Q: What does DFT (PBEsol) give for the band of the bend of GeH bonded to three Si (2 modes per cell) at the reacting site after the step SiH2Cl2(g) → SiHCl2* + H* (at neighbouring atoms of two dimers in one row (bare Ge and bare Ge)) on silicon (001) (clean, 2x1 reconstruction) (2.4 nm² cell) (remark: not checked against measurements; the product may have lower forms; rough, from few k-points)?
A: The IR band intensity per simulation cell (sum over both field directions parallel to the surface) is 410 km/mol.

Task: estimate the DD-PBE0 on r2SCAN+rVV10 geometries result for CaTiO3 (perovskite, 8 f.u. cell, 4 Hf in place of Ti) (one quasi-random cell, stress-free, space group P1) (remark: not checked against measurements).
Answer: calculated band gap Eg 4.80 eV

Task: estimate the HSE06 hybrid DFT result for a substitutional rhenium impurity (Re_{C}) in cubic diamond (C) (in its lowest form at each charge).
Answer: defect level E(+1/0) − Ev, hydrostatic strain with ΔV/V₀ = -1.5% 1.535 eV, defect level E(+1/0) − Ev, hydrostatic strain with ΔV/V₀ = +1.5% 1.534 eV, charge transition level ε(+1/0) relative to the VBM at -2% biaxial strain in the (001) plane, most favorable defect orientation 1.281 eV, charge transition level ε(+1/0) relative to the VBM at +2% biaxial strain in the (001) plane, most favorable defect orientation 1.210 eV, CTL (+1/0) from the valence band edge at -1% strain, [110] uniaxial loading, most favourable orientation 1.456 eV and CTL (+1/0) from the valence band edge at +1% strain, [110] uniaxial loading, most favourable orientation 1.459 eV

Q: What does HISS give for a Se vacancy with added 2 H near the interface of amorphous HfO2 on monolayer WSe2 (1.6 Å into the monolayer WSe2 from interface 1) (remark: one site in one model; not checked against measurements)?
A: The E_bind(2 H) referenced to free atoms, positive for binding, q = 0 for both initial and final states is 5.12 eV, the E_bind(2 H) referenced to free atoms, positive for binding, q = -1 for both initial and final states is 5.16 eV, the E_bind(2 H) referenced to free atoms, positive for binding, q = -2 for both initial and final states is 5.01 eV, the binding energy (positive if bound) relative to 2 free H atoms (Fermi level at the VBM of monolayer WSe2) is 6.24 eV, the binding energy (positive if bound) relative to 2 free H atoms (Fermi level at mid-gap of monolayer WSe2) is 5.12 eV and the binding energy (positive if bound) relative to 2 free H atoms (Fermi level at the CBM of monolayer WSe2) is 5.08 eV.